First-principles data

[r²SCAN] Al3AuCa3Si2 (P-62m, hexagonal), (10-10) surface, Ca-terminated, with Si beneath: outer atoms move out from slab middle (Ca) = 0.03 Å
[r²SCAN] Al2TeO6 (P42/mnm, tetragonal), (1 0 1) surface, O-terminated, with Al, O, O and Te beneath: outer atoms move out from slab middle (O) = 0.04 Å
[r²SCAN] half-Heusler BiRhZr, (1 1 0) surface, BiRhZr-terminated, with BiRhZr beneath: outer atoms move out from slab middle (Zr) = -0.18 Å, outer atoms move out from slab middle (Rh) = -0.19 Å, outer atoms move out from slab middle (Bi) = 0.26 Å
[r²SCAN] MgZn2S3 (Imm2), (100) surface, ending in MgZn2S3 over MgZn2S3: outer atoms move out from slab middle (Mg) = -0.29 Å, outer atoms move out from slab middle (S) = 0.11 Å, outer atoms move out from slab middle (Zn) = -0.46 Å
[r²SCAN] ordered Ge0.0625Si0.9375 (P-1, triclinic), (1 3 1) surface, GeSi15-terminated, with GeSi15 beneath: outer atoms move out from slab middle (Ge) = 0.51 Å
[r²SCAN] CaAl2As2O7 (R32), (10-14) surface, ending in O over Al, O and O: outer atoms move out from slab middle (O) = -0.05 Å
[r2SCAN+U] GaInNiF6 (P312, trigonal), (0001) surface, terminated by half a layer of In, with 3 F beneath: outer atoms move out from slab middle (In) = -0.42 Å
[r2SCAN+rVV10] Sr3BiN (Pm-3m), (110) surface, ending in half a plane of Sr over SrBiN (remark: The ionisation energy lies outside the usual range, so it may be wrong): outer atoms move out from slab middle (Sr) = -0.44 Å
[r2SCAN+rVV10] PdS2O8 (C2/m, monoclinic), (1 0 0) surface, O-terminated, with S, O and 2 O beneath: outer atoms move out from slab middle (O) = 0.04 Å
[r²SCAN] AlCu3 (P4/mmm, tetragonal), (1 1 1) surface, AlCu3-terminated, with AlCu3 beneath: outer atoms move out from slab middle (Cu) = -0.03 Å, outer atoms move out from slab middle (Al) = 0.12 Å
[r²SCAN] IrRuO4 (I41md, tetragonal), (1 0 0) surface, O-terminated, with RuIrO2 beneath: outer atoms move out from slab middle (O) = -0.01 Å
[r2SCAN+rVV10] InTeCl (P21/c, monoclinic), (1 1 0) surface, Cl-terminated, with TeCl beneath: outer atoms move out from slab middle (Cl) = 0.13 Å
[r²SCAN] Zr2Ni7 (C2/m), (110) surface, ending in half a plane of Ni over Zr, Ni and Ni: outer atoms move out from slab middle (Ni) = -0.05 Å
[r²SCAN] CsTh2(PO4)3 (C2/c), (110) surface, ending in O (out of PO) over 2 O, Cs, P (out of PO) and O: outer atoms move out from slab middle (O) = -0.04 Å
[r²SCAN] CaSiTeO6 (P312), (0001) surface, ending in half a plane of Ca over 3 O: outer atoms move out from slab middle (Ca) = -0.46 Å
[r²SCAN] IrAlO4 (Cmmm, orthorhombic), (0 1 0) surface, O-terminated, with AlIrO2 beneath: outer atoms move out from slab middle (O) = 0.05 Å
[r²SCAN] Os2BaP2 (I4/mmm, tetragonal), (0 0 1) surface, terminated by half a layer of Ba, with P beneath: outer atoms move out from slab middle (Ba) = -0.36 Å
[r²SCAN] In2Co3O8 (C2/m, monoclinic), (1 1 0) surface, O-terminated, with O and In beneath: outer atoms move out from slab middle (O) = 0.01 Å
[r2SCAN+rVV10] C7H8CuIN2O (P-1), (010) surface, ending in H (out of CH) over 2 H, C, H, CO, C, CNH2, C, C (out of CH) and CH: outer atoms move out from slab middle (H) = -0.06 Å
[r²SCAN] IrSb2 (P21/c, monoclinic), (1 0 0) surface, Sb-terminated, with Ir beneath: outer atoms move out from slab middle (Sb) = -0.14 Å
[r²SCAN] Sn2PdLa (Cmcm, orthorhombic), (0 0 1) surface, Sn2PdLa-terminated, with Sn2PdLa beneath: outer atoms move out from slab middle (La) = -0.22 Å, outer atoms move out from slab middle (Pd) = -0.17 Å, outer atoms move out from slab middle (Sn) = 0.14 Å
[r²SCAN] Ca2ZrO4 (Pbam), (110) surface, ending in Ca over O: outer atoms move out from slab middle (Ca) = -0.28 Å
[r2SCAN+rVV10] In4Se5S (C2/m), (001) surface, ending in half a plane of Se over Se and In: outer atoms move out from slab middle (Se) = 0.52 Å
[r²SCAN] clinopyroxene CaZnGe2O6 (C2/c), (110) surface, ending in O over ZnO: outer atoms move out from slab middle (O) = 0.03 Å
[r²SCAN] AlFeRu2 (Fm-3m, cubic), (1 1 1) surface, terminated by half a layer of Al, with Ru beneath: outer atoms move out from slab middle (Al) = -0.20 Å
[r²SCAN] ordered Ag2Te0.5S2.5 (I4/m, tetragonal), (1 0 1) surface, terminated by half a layer of S, with Ag, S and Ag beneath: outer atoms move out from slab middle (S) = -0.08 Å
[r²SCAN] Th3N4 (R-3m, rhombohedral), (10-11) surface, N-terminated, with Th beneath: outer atoms move out from slab middle (N) = -0.84 Å
[r²SCAN] V2Se (C2/m, monoclinic), (0 0 1) surface, VSe-terminated, with Se beneath: outer atoms move out from slab middle (Se) = 0.07 Å, outer atoms move out from slab middle (V) = -0.24 Å
[r²SCAN] Sn3IrBa (I4mm, tetragonal), (1 0 0) surface, Sn3IrBa-terminated, with Sn3IrBa beneath: outer atoms move out from slab middle (Ba) = -0.01 Å, outer atoms move out from slab middle (Ir) = -0.26 Å, outer atoms move out from slab middle (Sn) = 0.09 Å
[r²SCAN] HgCs (P-1, triclinic), (0 1 0) surface, Hg-terminated, with Cs beneath: outer atoms move out from slab middle (Hg) = -0.35 Å
[r2SCAN+rVV10] TeSe2 (C2/m, monoclinic), (1 1 1) surface, terminated by half a layer of TeSe2, with TeSe2 beneath: outer atoms move out from slab middle (Te) = 0.03 Å
[r2SCAN+rVV10] Ge2Sb2Se5 (P-3m1), (0001) surface, ending in Se over Sb: outer atoms move out from slab middle (Se) = 0.00 Å